Simulation summary

formula	system	theory	remark	result
AlN (wurtzite), Gd content 33.3% of cation sites	zero external stress, single Al<sub>32</sub>Gd<sub>16</sub>N<sub>48</sub> SQS cell, concerted ferroelectric switching via layered hexagonal geometry	HSE06 on r2SCAN+rVV10 geometries	not checked against measurements	switching barrier 243.1 meV per formula unit
AlN (wurtzite), Lu content 16.7% of cation sites	(0001) film, biaxial strain ε = -2%, one Al<sub>40</sub>Lu<sub>8</sub>N<sub>48</sub> quasirandom cell, lowest-lying unconstrained +P to −P path found, 48 f.u.	DFT (LDA)	not checked against measurements	switching barrier 85.1 meV per formula unit
wurtzite GaN with Zn on 12.5% of the cation sites and Hf on 12.5% of the cation sites	stress-free, one quasi-random Ga36Zn6Hf6N48 cell, lowest unconstrained path found for polarization reversal in 48 formula units	r2SCAN+rVV10	not checked against measurements	switching barrier 92.9 meV per formula unit
AlN (wurtzite), In content 16.7% of cation sites	Al<sub>40</sub>In<sub>8</sub>N<sub>48</sub> SQS (one configuration), (0001) film strained biaxially by -2%, homogeneous +P to -P or reverse switching through the layered hexagonal structure	HSE06 on r2SCAN+rVV10 geometries	not checked against measurements	switching barrier 654.6 meV per formula unit
polar orthorhombic HfO<sub>2</sub> (space group 29) with a cation-site Ce fraction of 9.38%	σ = 0, Hf<sub>29</sub>Ce<sub>3</sub>O<sub>64</sub> SQS (one configuration), homogeneous P reversal through Pbcm, O anions traversing the metal planes	DFT-PBEsol	not checked against measurements	switching barrier 163.5 meV per formula unit; energy of the reversed state relative to the start, with the dopants left in place -0.2 meV per formula unit; spontaneous polarization (half the charge switched along c) 70.5 μC/cm²
wurtzite-type AlN with beryllium substituted on 12.5% and silicon on 12.5% of the cation sites	zero external stress, single Al<sub>36</sub>Be<sub>6</sub>Si<sub>6</sub>N<sub>48</sub> SQS cell, concerted ferroelectric switching via layered hexagonal geometry	DFT-PBEsol	not checked against measurements	switching barrier 232.9 meV per formula unit; energy of the reversed state relative to the start, with the dopants left in place 0.5 meV per formula unit; spontaneous polarization (half the charge switched along c) 139.0 μC/cm²
polar orthorhombic Hf<sub>0.5</sub>Zr<sub>0.5</sub>O<sub>2</sub> (space group 29) with a cation-site Ti fraction of 6.25%	uniform switching with polar-spacer interchange, (111) film, ε<sub>biax</sub> = 0%, one quasirandom Hf<sub>15</sub>Zr<sub>15</sub>Ti<sub>2</sub>O<sub>64</sub> cell	DFT-PBEsol	not checked against measurements; another path to the same state is lower	switching barrier 69.1 meV per formula unit
AlN (wurtzite), Lu content 8.33% of cation sites	Al<sub>44</sub>Lu<sub>4</sub>N<sub>48</sub> SQS (one configuration), (0001) film strained biaxially by -2%, homogeneous +P to -P or reverse switching through the layered hexagonal structure	r2SCAN+rVV10	not checked against measurements	switching barrier 568.0 meV per formula unit; energy of the reversed state relative to the start, with the dopants left in place 0.3 meV per formula unit; spontaneous polarization (half the charge switched along c) 138.4 μC/cm²
wurtzite Al0.67Sc0.33N with Mg on 2.08% of the cation sites and Ti on 2.08% of the cation sites	stress-free, one quasi-random Al30Sc16TiMgN48 cell, uniform polarization reversal through the layered hexagonal structure	HSE06 on r2SCAN+rVV10 geometries	not checked against measurements	switching barrier 66.7 meV per formula unit
wurtzite-type ZnO with lithium substituted on 8.33% and gallium on 8.33% of the cation sites	zero external stress, single Zn<sub>40</sub>Li<sub>4</sub>Ga<sub>4</sub>O<sub>48</sub> SQS cell, concerted ferroelectric switching via layered hexagonal geometry	DFT-r2SCAN	not checked against measurements	switching barrier 81.9 meV per formula unit; energy of the reversed state relative to the start, with the dopants left in place 0.4 meV per formula unit; spontaneous polarization (half the charge switched along c) 84.3 μC/cm²
6.25 cat% Al-doped polar orthorhombic HfO<sub>2</sub> (Pca21) with charge-compensating vacancies on 1.56% of the oxygen sites and dopants sequentially filling neighboring cation layers perpendicular to the c axis	zero stress, Hf<sub>30</sub>Al<sub>2</sub>O<sub>63</sub> supercell, lowest-energy unconstrained polarization switching path found for 32 formula units	r2SCAN+rVV10	not checked against measurements	switching barrier 55.5 meV per formula unit
polar o-ZrO<sub>2</sub> co-doped on the cation sublattice with In (6.25%) and Nb (6.25%)	stress-free, single Zr<sub>28</sub>In<sub>2</sub>Nb<sub>2</sub>O<sub>64</sub> special quasirandom structure, collective polarization reversal through the nonpolar tetragonal intermediate	HSE06 on r2SCAN+rVV10 geometries	not checked against measurements	switching barrier 34.9 meV per formula unit